First-principles data

r2SCAN gives gallium monoarsenide [No. 216] (sheared along [110] on (001), cell otherwise free to relax) a shortest Ga–As bond length at peak stress among bonds present in the unstrained crystal of 2.37 angstrom and a length of the longest original Ga–As bond at the stress maximum of 2.71 angstrom.